formula; case; functional; remark; segregation energy from the film's middle (negative if favorable) [eV per Hf]
unsupported 6-cation-layer ZrO2 (001) slab cleaved from the monoclinic P21/c phase; 2×1, bare, 1 Hf for Zr per cell (54 Å²), dopants in the topmost cation layer; PBEsol on r2SCAN+rVV10 geometries; the same calculation in r2SCAN+rVV10 missed its lab check; 0.066